Simulation summary

r2SCAN gives the (103) surface of CuGaSi2As4 in I-4 a specific surface energy of 0.86 J/m^2. AMSET without the carriers' screening of phonons (r²SCAN's bands fitted to HSE06's, with spin-orbit coupling) predicts that rhombohedral Sr$_7$Sn$_2$Bi$_2$ in R$\bar{3}$m (temperature: 900, bands: hse06, carriers: holes, doping: 19) has a μ$_h$ (AMSET, 900 K) of 1 cm² V⁻¹ s⁻¹, a hole mobility μ$_h$ at 900 K along the second-highest-mobility axis (AMSET) of 1 cm² V⁻¹ s⁻¹, a fraction of hole scattering due to polar phonons in the pure crystal at 900 K of 85 %, a 1/τ$_{POP}$ (holes, pure crystal, 900 K) of 506.7 per ps, a hole mobility at p = 10¹⁹ cm⁻³ and 900 K (AMSET) of 1 cm² V⁻¹ s⁻¹ and an electrical conductivity σ computed with AMSET for 10¹⁹ cm⁻³ hole doping at 900 K of 1 S/cm. HSE06 gives SrPbLa2Ni2Ru2O12 in R3, No. 146 (temperature: 300) a 4-phonon scattering normalised by total scattering for heat-transporting modes at 300 K (phonon Boltzmann equation, HSE06 hybrid DFT) of 23.8 % and a phonon mean-free-path at a normalised accumulated thermal conductivity of 0.5 at 300 K (Peierls–Boltzmann equation, HSE06) of 1.3 nm. r2SCAN gives Sr4TiNb3O12 in P4/mmm a theoretical density of 5.60 g/cm^3, a decomposition energy ΔE$_d$ (compound minus competing phases) of 4 meV per atom, a cohesive energy of 6.45 eV/atom and a Fermi-level density of states of 0.23 per eV per atom. r²SCAN+rVV10 predicts that orthorhombic TeO$_2$(011) surface in Pbca has a specific surface energy of 0.39 J/m^2. r2SCAN predicts that AlNb2O6 in P42/mnm has a net magnetic moment μ of 0.00 μB per atom. HSE06 gives AgInSeS in I212121 a formation energy of -0.55 eV/atom. HSE06 gives tetragonal Ag$_2$InAlTe$_4$ in I$\bar{4}$ a calculated bandgap of 1.48 eV. HSE06 predicts that triclinic OsW$_2$Te$_4$ in P$\bar{1}$ has a calculated bandgap of 0.68 eV. r²SCAN+rVV10 predicts that orthorhombic K$_5$InSe$_4$(210) surface in Pbca has a specific surface energy of 0.33 J/m^2. Eliashberg theory (on r²SCAN's linear response, with PBEsol's spin-orbit correction) gives orthorhombic Sr$_2$Rh$_3$Ir$_2$B$_4$ in Fmmm (spin-orbit: if heavy) a clean-limit coherence length (r2SCAN, with any SOC correction) of 23 nm, a superconducting gap variation across the Fermi surface (r2SCAN, SOC-corrected where applicable) of 81 % and a λ⟨ω²⟩ (r2SCAN, with any SOC correction) of 1084 meV². r²SCAN+U predicts that BaCo2(PO4)2 in R-3 (remark: the magnetic order is undecided) has a net magnetic moment μ of 0.46 μB per atom. r²SCAN+U predicts that trigonal GaVO$_4$ in P3$_1$21 has a volume of 15.4 A^3/atom. r2SCAN predicts that tetragonal YIr$_2$Ge$_2$ in P4/nmm has a formation energy of -0.84 eV/atom. r²SCANh gives rhombohedral In$_3$Sn$_3$ReSi$_2$O$_9$ in R3m a calculated bandgap of 2.52 eV. HSE06 gives NaPbMgInSe4 in Imma a calculated min. direct gap of 1.13 eV. HSE06 predicts that Al4Si3O12 in Pnma has a calculated min. direct gap of 7.13 eV, a theoretical density of 3.13 g/cm^3 and a decomposition energy ΔE$_d$ (compound minus competing phases) of 113 meV per atom. PET-MAD, anharmonic (SCPH), static frequency at 300 K, on a structure that the potential relaxed and DFT didn't gives orthorhombic BeCN$_2$ in Cmc2$_1$ (temperature: 300) a static frequency of the lowest Γ-point optical phonon at 300 K from SCPH with a machine-learned potential of 268 1/cm. r²SCAN+rVV10 gives BaCd2Zn2Se5 in P-4m2 a calculated bandgap of 1.71 eV. r2SCAN gives the (103) surface of SrCaF in P4/nmm a specific surface energy of 0.42 J/m^2. PBEsol predicts that rhombohedral MoB$_2$(01$\bar{1}$5) surface in R$\bar{3}$m has a specific surface energy of 2.47 J/m^2. r2SCAN gives trigonal Sn$_{11}$GeSe$_{24}$ in P$\bar{3}$m1 a G of 24 GPa and an elastic modulus of 59 GPa. HSE06 gives orthorhombic Sc$_2$Au$_3$Sb$_3$ in Imm2 a calculated min. direct gap of 0.72 eV. r2SCAN gives orthorhombic NaCaBr$_3$Cl$_2$ in Pnma (remark: without LO-TO splitting) a highest-frequency Γ mode without LO–TO splitting of 254 1/cm. a learned potential, harmonic, on a structure that the potential relaxed and DFT didn't predicts that Ta2WCN2 in Amm2 has a lowest Γ-point optical phonon frequency from a machine-learned potential (negative if imaginary) of 150 1/cm, an ω$_{max}$(Γ) (MLIP, no LO-TO splitting) of 765 1/cm, a lowest vibrational wavenumber among modes that double the unit cell (machine-learned force field, negative when imaginary) of 98 1/cm, a MLIP minimum phonon frequency ω$_{min}$ (negative if imaginary, otherwise 0) of 0 1/cm, a highest phonon frequency from a machine-learned interatomic potential of 777 1/cm and a MLIP-predicted mean phonon wavenumber of 418 1/cm. r2SCAN gives SrMg$_2$ Laves phase(10$\bar{1}$2) surface a specific surface energy of 0.65 J/m^2. r²SCAN+rVV10 gives tetragonal RbInTe$_2$ in I4/mcm a volume of 35.9 A^3/atom. r2SCAN predicts that BeNbTe in Cmcm has a phonon-limited resistivity at 300 K along the most conductive direction (r2SCAN) of 37.45 μΩ-cm, a maximum-to-minimum directional resistivity ratio from the r²SCAN functional of 4.94, a r2SCAN electron-phonon resistivity at 77 K in the Ziman approximation of 10.22 μΩ-cm, a r2SCAN phonon-limited TCR at 300 K of 0.367 % per K, a τ$_{Drude}$ (300 K, r2SCAN) of 5.9 fs and a ħω_p (r²SCAN) of 3.71 eV. the bands' velocities (r²SCAN, with PBEsol's spin-orbit correction) predicts that tetragonal SrW$_4$C$_4$ in I4/m (spin-orbit: if heavy) has a plasma energy ħω_p calculated with r2SCAN, including any SOC shift of 2.92 eV. r2SCAN gives orthorhombic Li$_3$CuS$_8$ in P2$_1$2$_1$2 a net magnetic moment μ of 0.00 μB per atom. r²SCAN+U gives rhombohedral CuAmO$_2$ in R$\bar{3}$m a G of 29 GPa and an elastic modulus of 79 GPa. r²SCAN+rVV10 gives orthorhombic CrVO$_2$(OH)$_2$(010) surface in Pmn2$_1$ (remark: may be polar) a specific surface energy of 1.19 J/m^2.